{"compound": "elementary step CH2CHCHCH2* + O* → CH2CHCCH2* + OH* on Rh(211)", "method": "harmonic transition-state theory on rev-vdW-DF2", "remark": "this method missed its lab check on barriers", "log10 of the forward rate constant in s⁻¹ (200 °C, per site at unit coverages)": -4.1, "log10 of the forward rate constant in s⁻¹ (300 °C, per site at unit coverages)": -1.3, "log10 of the forward rate constant in s⁻¹ (400 °C, per site at unit coverages)": 0.7, "log10 of the backward rate constant in s⁻¹ (300 °C, per site at unit coverages)": 1.8}
{"compound": "the gas-phase dissociation HfOBr2 → HfBr2 + O", "method": "CCSD(T)//ωB97X-D3(BJ)", "remark": "not checked against measurements", "bond dissociation energy at 0 K [eV]": 7.33}
{"compound": "pristine Ru(0001) surface", "system": "reaction AlCl3 → AlCl2* + Cl* (dissociative adsorption), 1.01 nm² surface cell", "method": "rev-vdW-DF2//r2SCAN+rVV10", "remark": "not checked against measurements", "adsorption energy before reaction (negative if bound) [eV]": -2.28, "reaction energy (from the separated reactants to the product) [eV]": -2.57, "reaction energy (from the separated reactants to the product, at the best site found) [eV]": -2.64}
{"compound": "monoclinic HfO2", "space_group": "P21/c", "system": "Zr–O defect pair (Zr_Hf–O_i), defect charge 0, O site with CN = 3, host d(O–Hf) = 2.04–2.14 Å", "method": "r²SCAN", "Bader charge of O (one atom 2.9 Å from the defect's centre) [e]": -1.34, "Bader charge of O (one atom 3.0 Å from the defect's centre) [e]": -1.35, "Bader charge of Hf (one atom 3.1 Å from the defect's centre) [e]": 2.65, "Bader charge of O (one atom 3.1 Å from the defect's centre, the lower in value of 2 sorts there) [e]": -1.35, "Bader charge of O (one atom 3.1 Å from the defect's centre, the higher in value of 2 sorts there) [e]": -1.29, "Bader charge of O (one atom 3.2 Å from the defect's centre) [e]": -1.35}
{"compound": "a shorted capacitor of tetragonal (P42/nmc) Hf0.5Zr0.5O2 (100) between Mo(110) electrodes", "system": "8 cation planes thick, ordered alloy, clamped to the polar phase's lattice, pseudocubic indices, fourfold axis in the plane along the polar phase's long axis, bcc Mo strained to fit the film, abrupt single-domain model", "method": "r2SCAN+rVV10", "remark": "not checked against measurements", "lower principal strain of the electrode to fit the film (positive if tensile) [%]": 0.7, "higher principal strain of the electrode to fit the film (positive if tensile) [%]": 2.6}
{"compound": "LaF3(0001)", "system": "top La atom (originally bonded to 9 F) carrying 2 C2H5 (the surface has 2 F fewer), 1.33 nm² cell", "method": "r2SCAN+rVV10", "remark": "a state may be metastable", "Bader charge of the La atom [e]": 2.30, "total Bader charge of the ligands [e]": -1.26, "outward displacement of the La atom [Å]": 0.01, "length of the La atom's shortest bond to the surface [Å]": 2.35, "number of the La atom's remaining bonds to the surface": 7}
{"compound": "adsorbate-free hexagonal La2O3(0001)", "system": "surface O atom (bonded to La, and to Mo of the adsorbate; 1.8 Å above the adsorbate-free surface's top heavy atom) beside the adsorbed product of the step MoO2Cl2 → MoO2Cl* + Cl*, areal coverage of 0.83 per square nanometer", "method": "HSE06 ΔSCF on r2SCAN+rVV10 geometries", "remark": "its lab check passed, but had no case like this; the substrate's O line converged slowly; the product may have lower forms; a little less sure, as it converged slowly", "core-level O 1s binding-energy shift (relative to the substrate's own line) [eV]": 1.28}
{"compound": "the gas-phase dissociative electron attachment e⁻ + SiH2(NHtBu) → SiH2⁻ + NHtBu", "method": "ωB97M-V//ωB97X-D3(BJ)", "remark": "not checked against measurements", "thermochemical threshold energy at 0 K [eV]": 2.14}
{"compound": "gaseous SnMe3Ph", "system": "name: trimethyl(phenyl)tin", "method": "ωB97M-V//ωB97X-D3(BJ)", "remark": "not checked against measurements", "vertical ionization energy [eV]": 8.81, "adiabatic ionization energy [eV]": 8.42}
{"compound": "an isolated pair of neutral Ir atoms", "system": "lowest electronic state found, classical scattering by the repulsive part of the potential, by centre-of-mass energy", "method": "scalar-relativistic MP2", "remark": "not checked against measurements; less sure, as one determinant describes the pair poorly; far from CCSD(T), as second order isn't enough", "momentum-transfer cross section (at 100 eV) [Å²]": 5.24, "momentum-transfer cross section (at 300 eV) [Å²]": 3.65}
{"compound": "(NH2 + H)/AlN(10-10) (one Al-NH2 bond per top Al, one N-H bond per top N)", "system": "Al atom (in C2H6Al; bonded to 2 C, and to 2 N of the surface) of the adsorbed product of the step N-H* + AlMe3 → N-AlMe2* + CH4, areal coverage of 1.08 per square nanometer", "method": "r2SCAN on r2SCAN+rVV10 geometries", "remark": "the product may have lower forms", "Bader charge of Al (ground state) [e]": 2.34, "Bader charge of Al (with the core hole, counting its charge) [e]": 2.46, "adsorbate's gain of Bader electrons with the core hole (which overstates the charge transfer)": 0.38}
{"compound": "amorphous Si3N4 with 4.3 NH2 and 4.3 NH per nm²", "system": "inhibitor layer of methanethiol (bound by MeSH + NH2* → CH3S* + NH3), 1.16 nm² cell", "method": "optB88-vdW//r2SCAN+rVV10", "remark": "r2SCAN+rVV10 missed its lab check on layers' densities and losses; one patch of a glass that a learned potential made; the slab has a lower form; this layer may not form", "saturation coverage (until sites run out or further molecules gain over 0.5 eV less than the first) [molecules per nm²]": 3.4}
{"compound": "fluorine incorporated in place of oxygen in an amorphous oxide of In, Ga and Zn in the atomic ratio 2:1:1", "system": "EF = EC, with ½F2 and ½O2 as reference states", "method": "r²SCAN", "remark": "a learned potential made the glass; not checked against measurements; the sites that gave a value needn't be typical; some sites trap no further electrons; some of its traps are shallow in r2SCAN, and may ionise in a larger cell", "standard deviation over sites of the formation energy (charge -1) [eV]": 0.96}
{"compound": "β-Ga2O3 (C2/m) with Sb on 8.33% of the Ga sites (3.2×10²¹ cm⁻³)", "system": "periodic array of neutral dopants, site beside 6 O, at the undoped r2SCAN lattice, site symmetry m, no spin-orbit coupling", "method": "TASK on r2SCAN geometries", "remark": "not checked against measurements; the conduction band edge is ill-defined", "shift on doping of the lowest level into which the conduction band edge splits [eV]": -2.042, "spectral weight of the lowest level into which the conduction band edge splits [%]": 43, "shift on doping of the second-lowest level into which the conduction band edge splits [eV]": 0.826, "spectral weight of the second-lowest level into which the conduction band edge splits [%]": 54}
{"compound": "(0001) surface of GaN, three quarters of its topmost gallium atoms capped by OH and the remainder by H2O, after exchanging 8.6 OH per square nanometer for fluorine", "system": "reaction OH(surface) + HF(g) → F(surface) + H2O(g), 1.05 nm² surface cell", "method": "r2SCAN+rVV10", "remark": "not checked against measurements; the polar slab has an unscreened field; the starting surface has a lower form", "mean reaction energy (from zero up to this coverage) [eV]": -0.20, "mean reaction energy (from 5.7 per nm² up to this coverage) [eV]": -0.07}
{"compound": "the reaction Ir(CH3NC(CH3)NCH2)(CO)2* → Ir(CO)2* + CH3NC(CH3)NCH2* on Al/Ir-terminated IrAl(110)", "method": "harmonic transition-state theory on RPBE//rev-vdW-DF2", "log10 of the forward rate constant in s⁻¹ (200 °C)": 5.3, "log10 of the forward rate constant in s⁻¹ (300 °C)": 6.5, "log10 of the forward rate constant in s⁻¹ (400 °C)": 7.4, "log10 of the backward rate constant in s⁻¹ (300 °C, per site at unit coverages)": -0.8}
{"compound": "low-density non-crystalline InGaZnO4 (mass density 5.24 g/cm³)", "system": "Zn atom (bonded to 4 O; 2.74 Å from the defect) at interstitial H (charge +1; as a hydroxyl; nearest metals In at 2.6 Å, Zn at 2.7 Å, Zn at 2.7 Å, Zn at 2.7 Å and Ga at 3.3 Å)", "method": "HSE06 on r2SCAN geometries", "remark": "such values missed their lab check; a learned potential made the glass", "quadrupole coupling C_Q of ⁶⁷Zn [MHz]": 30.7}
{"compound": "amorphous In-Ga-Zn oxide (In:Ga:Zn = 1:3:2)", "system": "Ga atom (bonded to 4 O; 3.83 Å from the defect) at an O vacancy (charge 0; the missing O was bonded to 2 In, 1 Ga and 1 Zn; nearest metals In at 1.4 Å, Ga at 1.6 Å, In at 2.5 Å, Zn at 2.6 Å and Ga at 3.7 Å)", "method": "HSE06 on r2SCAN geometries", "remark": "such values missed their lab check; a learned potential made the glass", "quadrupole coupling C_Q of ⁷¹Ga [MHz]": 18.6}
{"compound": "dissociation of adsorbed H2 into 2 H adatoms on Ir(111) with CO preadsorbed at 5.8 nm⁻²", "system": "surface cell area 1.03 nm²", "method": "optB88-vdW//rev-vdW-DF2", "remark": "the same calculation in rev-vdW-DF2 missed its lab check on clean surfaces' barriers; the saddle is mainly another motion than the bond's breaking; the clean surface's value is doubtful", "energy of the transition state less that on the clean surface, both relative to the gas [eV]": 0.04}
{"compound": "O-deficient orthorhombic Pca2_1 Hf0.25Zr0.75O2 with uncompensated vacancies on 1.56% of the O sites", "system": "0 GPa, Zr24Hf8O63 quasirandom supercell, single configuration", "method": "HSE06", "remark": "not checked against measurements", "lattice constant a [Å]": 5.260, "lattice constant b [Å]": 5.052, "lattice constant c [Å]": 5.070}
{"compound": "nitrogen–rhodium neutral-atom pair in isolation", "system": "lowest state identified, atoms colliding head-on, vs. initial relative kinetic energy", "method": "scalar-relativistic ωB97M-V", "remark": "not checked against measurements", "distance of closest approach (at 1 eV) [Å]": 1.292, "distance of closest approach (at 3 eV) [Å]": 1.244, "distance of closest approach (at 10 eV) [Å]": 1.139, "distance of closest approach (at 30 eV) [Å]": 0.994, "distance of closest approach (at 100 eV) [Å]": 0.805, "distance of closest approach (at 300 eV) [Å]": 0.628}
{"compound": "amorphous 1:1:4 indium-gallium-zinc oxide", "system": "Zn atom (bonded to 4 O; 3.83 Å from the defect) at an O vacancy (charge 0; the missing O was bonded to 1 Ga and 3 Zn; nearest metals Zn at 1.5 Å, Ga at 1.6 Å, Zn at 2.2 Å, Zn at 2.6 Å and Zn at 2.8 Å)", "method": "r²SCAN", "remark": "such values missed their lab check; a learned potential made the glass; includes a lasting rearrangement of the glass", "quadrupole coupling C_Q of ⁶⁷Zn [MHz]": 17.8, "field-gradient asymmetry η": 0.65}
{"compound": "monoclinic ZrO2(-111), hydroxylated (4.5 bridging OH per nm²)", "system": "tricarbonyl(trimethylenemethane)ruthenium adsorbed on a full inhibitor layer of trimethoxy(propyl)silane (bound by Si(nPr)(OMe)3 + H* → SiC5H13O2* + CH4O; 2.3 per nm²), less one molecule per cell,, 10 Pa gas pressure, 1.33 nm² cell", "method": "transition-state theory on rev-vdW-DF2//r2SCAN+rVV10", "remark": "not checked against measurements; with estimated vibrations", "log10 of the equilibrium fractional coverage by the intact molecule, ignoring reactions (250 °C)": -4.7}
{"compound": "otherwise H-covered Si0.75Ge0.25(001)-2×1, strained to the lattice of Si (−1.0%)", "system": "reaction SiH2Cl2(g) → SiH2Cl* + Cl* (dissociative adsorption; SiH2Cl goes to the Ge atom and Cl to the Si atom) at the two atoms of one dimer (bare Si and bare Ge), 2.36 nm² cell", "method": "rev-vdW-DF2//r2SCAN+rVV10", "remark": "r2SCAN+rVV10 missed its lab check on barriers; a barrierless path may exist; one random arrangement of the alloy", "activation barrier (from the adsorbed state) [eV]": 0.20, "transition-state energy (relative to the separated reactants) [eV]": -0.18, "reverse barrier [eV]": 1.69, "overall barrier (largest rise from any state to a later one) [eV]": 0.20}